{"formula": "gaseous Mo(allyl)", "case": "name: (allyl)molybdenum", "xc": "ωB97M-V without VV10//ωB97X-D3(BJ)", "remark": "not checked against measurements", "rotationally averaged electronic polarisability in the static limit [Å^3]": 13.3}
{"formula": "gaseous SiF2(NH2)2", "case": "name: diaminodifluorosilane", "xc": "ωB97M-V without VV10//ωB97X-D3(BJ)", "remark": "not checked against measurements", "rotationally averaged electronic polarisability in the static limit [Å^3]": 6.07}
{"formula": "gaseous Zr(iPr)(OMe)3", "case": "name: isopropyltrimethoxozirconium", "xc": "ωB97M-V without VV10//ωB97X-D3(BJ)", "remark": "not checked against measurements", "rotationally averaged electronic polarisability in the static limit [Å^3]": 20.3}
{"formula": "gaseous MoF3Cl3", "case": "name: trichlorotrifluoromolybdenum", "xc": "ωB97M-V without VV10//ωB97X-D3(BJ)", "remark": "not checked against measurements", "rotationally averaged electronic polarisability in the static limit [Å^3]": 14.9}
{"formula": "gaseous IrH(PF3)", "case": "name: hydrido(trifluorophosphine)iridium", "xc": "ωB97M-V without VV10//ωB97X-D3(BJ)", "remark": "not checked against measurements", "rotationally averaged electronic polarisability in the static limit [Å^3]": 9.69}
{"formula": "gaseous Bi(NMe2)2", "case": "name: bis(dimethylamido)bismuth", "xc": "ωB97M-V without VV10//ωB97X-D3(BJ)", "remark": "not checked against measurements", "rotationally averaged electronic polarisability in the static limit [Å^3]": 18.5}
{"formula": "gaseous BHFCl", "case": "name: chlorofluoroborane", "xc": "ωB97M-V without VV10//ωB97X-D3(BJ)", "remark": "not checked against measurements", "rotationally averaged electronic polarisability in the static limit [Å^3]": 4.42}
{"formula": "gaseous CdBr2", "case": "name: cadmium dibromide", "xc": "ωB97M-V without VV10//ωB97X-D3(BJ)", "remark": "not checked against measurements", "rotationally averaged electronic polarisability in the static limit [Å^3]": 11.2}
{"formula": "gaseous InMe(OMe)", "case": "name: methoxo(methyl)indium", "xc": "ωB97M-V without VV10//ωB97X-D3(BJ)", "remark": "not checked against measurements", "rotationally averaged electronic polarisability in the static limit [Å^3]": 11.8}
{"formula": "gaseous RhCp(CO)", "case": "name: carbonyl(cyclopentadienyl)rhodium", "xc": "ωB97M-V without VV10//ωB97X-D3(BJ)", "remark": "not checked against measurements; a ground state's spin is unsure", "rotationally averaged electronic polarisability in the static limit [Å^3]": 15.4}
{"formula": "gaseous AlCl3(py)", "case": "name: trichloro(pyridine)aluminium", "xc": "ωB97M-V without VV10//ωB97X-D3(BJ)", "remark": "not checked against measurements", "rotationally averaged electronic polarisability in the static limit [Å^3]": 18.8}
{"formula": "gaseous YH2(OH)", "case": "name: dihydrido(hydroxo)yttrium", "xc": "ωB97M-V without VV10//ωB97X-D3(BJ)", "remark": "not checked against measurements", "rotationally averaged electronic polarisability in the static limit [Å^3]": 7.78}